Computed values

triclinic Nb2Se9 in P-1, #2 by r2SCAN+rVV10 => formation energy -0.6 eV/atom
Y2MgSn2 in P4/mbm by r2SCAN meta-GGA => formation energy -0.7 eV/atom
hexagonal Mg2Ti3O8 in P63mc, #186 by r2SCANh => formation energy -3.2 eV/atom
orthorhombic ScFe6Ga6 in Immm, #71 by r2SCAN meta-GGA => formation energy -0.3 eV/atom